Simulation summary

* AlNTi₂ [P6₃/mmc], Sc diffusion via vacancies, substitutional on the Al site, paired with V_Al: PBEsol on r2SCAN geometries (remark: the same calculation in r2SCAN missed its lab check; an upper bound) activation energy of diffusion at a fixed vacancy concentration 0.78 eV
* amorphous phase of InGaZnO₄ (3 K/ps quench), O atom (bonded to 3 In; 2.83 Å from the defect) at interstitial H (charge +1; as a hydroxyl; nearest metals Ga at 2.5 Å, In at 2.7 Å, Ga at 2.9 Å, In at 3.1 Å and Zn at 3.1 Å): HSE06 on r2SCAN geometries (remark: such values missed their lab check; a learned potential made the glass) ¹⁷O quadrupolar coupling constant C_Q 4.87 MHz